Sc in place of one Ru atom 2.3 Å below the stepped Ru(10-15) surface
functional: rev-vdW-DF2
height of Sc above the clean surface's top atoms: -2.27 Å
displacement of Sc from the lattice site: 0.03 Å
distance from Sc to the nearest Ru: 2.58 Å
Bader charge of Sc: 1.35 e
largest displacement of a host atom: 0.14 Å

aniline adsorbed on hydroxylated monoclinic ZrO2(001), with 7.5 bridging OH per nm², coverage 0.93 per nm², intact
functional: r2SCAN+rVV10
deformation energy of the surface: 0.39 eV
deformation energy of the adsorbate: 0.02 eV
interaction energy of the deformed adsorbate and surface: -1.62 eV
nonlocal dispersion term of the adsorption energy: -0.40 eV

SiH3 adsorbed on silicon-terminated PtSi(011) (lattice axes b < a < c) with a precoverage of 17.7 Pt per nm², 1.58 nm² cell
functional: rev-vdW-DF2
remark: this method missed its lab check on clean surfaces; a bond is so stretched that an adsorbate may be little more than its pieces
formation energy (against SiH4(g) and H2(g)): -1.73 eV
change in adsorption energy from the clean surface (positive if weaker): -0.83 eV

MeOH adsorbed on Pt(111), with a quarter layer of O in fcc hollows (2×2), coverage 0.94 per nm², intact
functional: r2SCAN+rVV10
net Bader charge on the adsorbate: 0.12 e
work function change on adsorption: -0.80 eV

amorphous 1:4:1 indium-gallium-zinc oxide, Ga atom (bonded to 4 O; 3.95 Å from the defect) at interstitial H (charge -1; as H on metal; nearest metals Zn at 1.7 Å, Zn at 1.7 Å, Ga at 2.6 Å, Ga at 3.1 Å and In at 3.3 Å)
functional: HSE06 on r2SCAN geometries
remark: such values missed their lab check; a learned potential made the glass; usually not the lowest form at this charge
quadrupole coupling C_Q of ⁷¹Ga: -20.1 MHz

Ir(CH2CHCH2)(CO)2(a) → Ir(CO)2(a) + CH2CHCH2(a) on the iridium (100) surface
functional: RPBE//rev-vdW-DF2
activation barrier from the adsorbed reactant: 0.23 eV

pristine (-111) facet of m-HfO2, surface O atom (bonded to 2 Hf, and to Ti of the adsorbate; level with the adsorbate-free surface's top heavy atom) beside reacted TiI4 (split into I3Ti (on Hf and O) and I (on Hf)), coverage 0.76 per nm²
functional: HSE06 ΔSCF on r2SCAN+rVV10 geometries
remark: its lab check passed, but had no case like this; other products may be lower
core-level O 1s binding energy (from the vacuum level of the adsorbate-free surface, calibrated to one measured line): 535.75 eV
core-level O 1s binding-energy shift (relative to the substrate's own line): 0.26 eV

4H-silicon carbide, Ni-on-Si substitution, 4H polytype, hexagonal (h) Si site, charge -2, 2 unpaired electrons
functional: PBEsol
remark: from a small supercell, whose images affect the defect strongly
distance from Ni to C (the 4 nearest C): 1.98 Å

gas-phase reaction of Pt(CH3)2(cod) with SiHCl3 giving Pt(SiCl3)(CH3)(cod) and CH4, cod: 1,5-cyclooctadiene
functional: transition-state theory with Eckart tunneling on r2SCAN-D4//ωB97X-D3(BJ)
remark: not checked against measurements
log10 of the rate constant in cm³ molecule⁻¹ s⁻¹ (100 °C, high-pressure limit): -24.6
log10 of the rate constant in cm³ molecule⁻¹ s⁻¹ (200 °C, high-pressure limit): -22.8
log10 of the rate constant in cm³ molecule⁻¹ s⁻¹ (300 °C, high-pressure limit): -21.6
log10 of the rate constant in cm³ molecule⁻¹ s⁻¹ (400 °C, high-pressure limit): -20.8

TiAlN2 in I41/amd, Cl trapped at a vacancy of N, Cl next to 3 Al and 3 Ti and 2 N, including the vacancy's formation, Cl taken from Cl2 gas, removed N referred to the pure element
functional: r2SCAN
remark: not checked against measurements
solution energy (without zero-point energy): 5.26 eV
solution energy (with zero-point energy): 5.30 eV

amorphous 3:1:2 indium-gallium-zinc oxide, Ga atom (neighbours O at 1.94, 1.95, 1.99 and 2.01 Å; H at 1.65 Å; nearest metal Ga at 2.97 Å; 1.65 Å from the defect) at an O vacancy holding one H (charge 0; as H on metal; the missing O was bonded to 2 In and 1 Ga; nearest metals Ga at 1.8 Å, In at 2.4 Å, In at 2.5 Å, Ga at 3.1 Å and Zn at 3.2 Å)
functional: LAK on r2SCAN geometries
remark: a learned potential made the glass; it may ionize in a larger cell; this form is never the stable one in HSE06
net s spin on the atom (in its PAW sphere): 0.013 electrons
net p spin on the atom (in its PAW sphere): 0.021 electrons
net d spin on the atom (in its PAW sphere): 0.004 electrons

Ta2C (tantalum hemicarbide) in P-3m1, Os-on-Ta substitution
functional: r2SCAN
remark: not checked against measurements
solution energy (against bulk Os and bulk Ta): 2.03 eV

gaseous MgH, name: magnesium monohydride
functional: G0W0@ωB97X-D3(BJ)//ωB97X-D3(BJ)
remark: not checked against measurements
binding energy of occupied level 1 (counted from the highest, with levels of like energy grouped): 7.1 eV
binding energy of occupied level 2 (counted from the highest, with levels of like energy grouped): 9.9 eV
binding energy of occupied level 3 (counted from the highest, with levels of like energy grouped): 10.8 eV

periclase (magnesium oxide), Pt-on-Mg substitution, net spin 0 μB at charge +2 and 1 μB at charge +1
functional: HSE06
remark: such values missed their lab check
emission width at 0 K (hole capture at charge +1): 0.77 eV

alpha-alumina in R-3c, pair made of a Zr-on-Al substitution and a C-on-O substitution, in its lowest form at each charge
functional: HSE06
remark: the supercell may bias an open shell's anisotropy; not checked against measurements
lowest principal value of the elastic dipole (positive if it expands the crystal) (charge 0): 19.7 eV
middle principal value of the elastic dipole (positive if it expands the crystal) (charge 0): 25.4 eV
highest principal value of the elastic dipole (positive if it expands the crystal) (charge 0): 30.2 eV

gaseous TeHMe, name: hydrido(methyl)tellurium
functional: binary-encounter-Bethe (BEB) theory on G0W0 levels//ωB97X-D3(BJ)
remark: not checked against measurements
total electron-impact ionization cross section at 70 eV: 9.34 Å²
total electron-impact ionization cross section at 100 eV: 8.59 Å²
total electron-impact ionization cross section at 200 eV: 6.30 Å²
total electron-impact ionization cross section at 500 eV: 3.48 Å²
total electron-impact ionization cross section at 1000 eV: 2.06 Å²